When Au in an interstitial position in B1 PbSe is calculated with r²SCAN+rVV10 with HSE06 band edges + a hydrogenic model with r²SCAN's band mass (remark: a lower state may be missing; spin-orbit coupling matters here, and is left out; less sure for a partly filled d or f shell; this method missed its lab check), the transition level above valence band (+1/0) is 0.72 eV and the transition level below conduction band (+1/0) is 0.00 eV.
When the aqueous cleavage of the Si-O bond of Si(OH)3-OC(O)CH3 (a cluster model of deposited SiO2) by H3PO4 (3 further explicit waters, etchant at 1 mol/L, associative path) is calculated with r²SCAN-D4/SMD//B3LYP-D4 (remark: this method missed its lab check), the Gibbs energy barrier at 25 °C (largest rise from the reactants or any minimum reached first) is 29.1 kJ/mol and the log10 of the Eyring rate per bond in s⁻¹ (25 °C, 1 mol/L of etchant) is 7.7.
When the reaction of adsorbed IrF6 with adsorbed Si to give adsorbed IrF5 and adsorbed SiF on Ir(211) pre-covered with 3.7 Si atoms per nm² (simulation cell of 1.09 nm² in the surface plane) is calculated with optB88-vdW//rev-vdW-DF2 (remark: the same calculation in rev-vdW-DF2 missed its lab check on clean surfaces' barriers; it may split as it lands; only an estimate, as no saddle converged), the activation barrier from the separately adsorbed reactants is 0.57 eV.
We ran CCSD(T)//ωB97X-D3(BJ) on the gas-phase dissociative electron attachment e⁻ + VCp(OH) → V(OH)⁻ + Cp (remark: not checked against measurements) and found that its thermochemical threshold energy at 0 K is 4.05 eV.
We ran HSE06-D3//r²SCAN+rVV10 on AsH3 adsorbed on the hydroxylated (010) surface of β-Ga2O3 bearing 5.8 terminal OH/nm² and 5.8 bridging OH/nm² (molecular adsorption, coverage 0.73 nm⁻²) (remark: not checked against measurements) and found that its adsorption energy (negative if bound) is -0.48 eV.
When amorphous Si2N2O with one added Ti atom (q = +1, midgap Fermi level, mean over the most stable site in each supercell) is calculated with DD-PBE0 on r²SCAN geometries (remark: not checked against measurements; a learned potential made the glass; the guest binds to a flaw of the glass in some cells; the glass settled further in some cells), the solution energy (against a free Ti atom) is -5.22 eV.
We ran r²SCAN on an isolated 1.8 nm thick (10-10) slab of Ni2Al3 intermetallic in No. 164 (16 atomic planes thick, aluminum outermost on each side) (remark: this method missed its lab check on elements' work functions) and found that its work function is 4.02 eV.
When the elementary step Al(CH3)2Cl* → Al(CH3)2* + Cl* on NiAl(110) (Al/Ni termination, PF3 precoverage 3.2 nm⁻²) (simulation cell of 0.94 nm² in the surface plane) is calculated with rev-vdW-DF2 (remark: this method missed its lab check on clean surfaces' barriers; no saddle was found on the path), the energy of the proposed path's top relative to the gas-phase reactant is -0.69 eV and the energy of the proposed path's top less that on the clean surface, both relative to the gas is 0.26 eV.
We ran r²SCAN+rVV10 on a substitutional Ga impurity at the Pb site in B1 PbS and found that its Bader charge of the Ga atom (defect charge +1) is 1.32 e and its Bader charge of the Ga atom (defect charge -1) is 0.59 e.
We ran r²SCAN with a full core hole on an O atom (of a hydroxyl; neighbours In at 2.25 Å (which has 6 O), In at 2.27 Å (6 O), In at 2.28 Å (6 O); H at 0.983 Å; 0.98 Å from the defect) at interstitial H (charge +1; as a hydroxyl; nearest metals In at 2.8 Å, In at 2.9 Å, In at 2.9 Å, In at 3.0 Å and In at 3.0 Å) in amorphous oxide with a metal composition of In:Ga:Zn = 10:1:1 (broadened by 1 eV, energy scale aligned to the experimental peak of ZnO) (remark: not checked against measurements; a learned potential made the glass; includes a lasting rearrangement of the glass) and found that its peak cross-section of the O K-edge absorption (1st of 3 peaks) is 0.84 Mb, its peak cross-section of the O K-edge absorption (2nd of 3 peaks) is 1.17 Mb and its peak cross-section of the O K-edge absorption (3rd of 3 peaks) is 0.52 Mb.
We ran DD-r²SCAN on a defect pair of a substitutional Nb impurity at the Hf site and a substitutional Y impurity at the Hf site in m-HfO2 (lowest-energy structure taken separately for each charge) (remark: the supercell may bias an open shell's anisotropy; not checked against measurements) and found that its lowest principal value of the elastic dipole (positive if it expands the crystal) (charge -1, Fermi level at the valence band top) is 5.2 eV, its middle principal value of the elastic dipole (positive if it expands the crystal) (charge -1, Fermi level at the valence band top) is 7.1 eV and its highest principal value of the elastic dipole (positive if it expands the crystal) (charge -1, Fermi level at the valence band top) is 11.2 eV.
When outward diffusion of Cl at the Sc-terminated ScSi(010) surface (axes c < a < b, 1.7 Cl atoms/nm², from its most stable site 2.15 to 4.3 Å deep to that on the surface) is calculated with rev-vdW-DF2 (remark: not checked against measurements; metastable, as a structure with a displaced host atom lies over 1 eV lower; the saddle leads to a state with a displaced host atom; not the effective barrier, as the route passes a lower minimum that would trap the atom), the energy of the saddle point relative to the starting site (without zero-point energy) is 1.55 eV.